Compound & Symmetry & System & Functional & Result \\
\hline
BaLa2Cr2TiO9 & Cmmm & (111) surface, ending in O (out of LaCrO) over half a plane of O, BaTi (out of BaTiO) and 2 O, from the bulk band edges & DFT-HSE06 & IP 5.39 eV \\
Cl2 Re3 Se4 Tl1 & P$\bar{1}$, #2 & - & r²SCAN+rVV10 with HSE06 band edges & p-type doping limit above the VBM -0.19 eV; n-type pinning energy below the conduction band minimum 0.42 eV \\